Simulation summary

formula, symmetry, case, theory, result
InGaAs2, -, "recoiling In atom, CuAu-ordered zinc blende structure, bonded to 4 As, 144-atom cell at 0 K, kicked along [-0.52 -0.3 1], 24° from pointing at a bonded neighbour, on a line that passes 1.1 Å from the As atom 2.4 Å ahead", r2SCAN molecular dynamics, maximum PKA displacement at a recoil energy of 6.91 eV 1.91 Å; maximum PKA displacement at a recoil energy of 8.29 eV 2.27 Å; maximum PKA displacement at a recoil energy of 9.95 eV 2.57 Å; maximum PKA displacement at a recoil energy of 11.9 eV 2.85 Å; maximum PKA displacement at a recoil energy of 14.3 eV 3.14 Å; maximum PKA displacement at a recoil energy of 15.7 eV 3.27 Å
AlSb, #216, "Sb knock-on, PKA coordinated by 4 Al, 144-atom supercell, 0 K, recoil direction [1 0.08 0.09], 55° from the direction to a bonded neighbor, impact parameter 1.6 Å with the Al atom 4.9 Å ahead", r2SCAN molecular dynamics, maximum PKA displacement at a recoil energy of 6.91 eV 1.97 Å; maximum PKA displacement at a recoil energy of 8.29 eV 2.36 Å; maximum PKA displacement at a recoil energy of 9.95 eV 2.95 Å; maximum PKA displacement at a recoil energy of 11.9 eV 3.49 Å; maximum PKA displacement at a recoil energy of 13.1 eV 3.76 Å; maximum PKA displacement at a recoil energy of 14.3 eV 5.81 Å
GaSb, #216, "Sb knock-on, PKA coordinated by 4 Ga, 144-atom supercell, 0 K, recoil direction [-0.2 -1 -0.57], 29° from the direction to a bonded neighbor, impact parameter 1.3 Å with the Ga atom 2.3 Å ahead", r2SCAN molecular dynamics, maximum PKA displacement at a recoil energy of 6.91 eV 1.54 Å; maximum PKA displacement at a recoil energy of 8.29 eV 1.82 Å; maximum PKA displacement at a recoil energy of 9.95 eV 2.19 Å; maximum PKA displacement at a recoil energy of 11.9 eV 2.56 Å; maximum PKA displacement at a recoil energy of 13.1 eV 2.74 Å; maximum PKA displacement at a recoil energy of 14.3 eV 2.89 Å
AlN, #186, "Al knock-on, wurtzite phase, primary knock-on atom with 4 N nearest neighbors, 192-atom simulation cell, T = 0 K, initial velocity along [-0.73 1 -0.27 -0.28], 43° from the vector to a nearest neighbor, aimed 1.0 Å wide of the N atom 3.5 Å ahead", r2SCAN molecular dynamics, maximum PKA displacement at a recoil energy of 11.9 eV 1.58 Å; maximum PKA displacement at a recoil energy of 14.3 eV 1.76 Å; maximum PKA displacement at a recoil energy of 17.2 eV 1.91 Å; maximum PKA displacement at a recoil energy of 20.6 eV 2.05 Å; maximum PKA displacement at a recoil energy of 24.8 eV 2.19 Å; maximum PKA displacement at a recoil energy of 29.7 eV 2.41 Å
MoS2, -, "Mo knock-on, 2H stacking, CN = 6 (S), 150-atom cell, 0 K, cell parameters from r2SCAN+rVV10, launched in the [-0.32 1 -0.68 -0.47] direction, 16° off the nearest bond, miss distance 0.7 Å from the S atom 2.3 Å in front", r2SCAN molecular dynamics, maximum PKA displacement at a recoil energy of 6.91 eV 0.81 Å; maximum PKA displacement at a recoil energy of 9.95 eV 1.04 Å; maximum PKA displacement at a recoil energy of 14.3 eV 2.25 Å; maximum PKA displacement at a recoil energy of 17.2 eV 2.93 Å; maximum PKA displacement at a recoil energy of 20.6 eV 3.89 Å; maximum PKA displacement at a recoil energy of 22.6 eV 3.97 Å
SiC, #186, "Si knock-on, 4H, one of the inequivalent sites, 4 bonds to C, 192-atom cell, T = 0 K, recoil ~3° off [000-1], 68° off the vector to a bonded neighbor, impact parameter b = 0.2 Å for C lying 3.1 Å ahead", r2SCAN molecular dynamics, maximum PKA displacement at a recoil energy of 11.9 eV 1.55 Å; maximum PKA displacement at a recoil energy of 14.3 eV 1.64 Å; maximum PKA displacement at a recoil energy of 17.2 eV 1.73 Å; maximum PKA displacement at a recoil energy of 20.6 eV 1.83 Å; maximum PKA displacement at a recoil energy of 24.8 eV 1.92 Å; maximum PKA displacement at a recoil energy of 29.7 eV 2.03 Å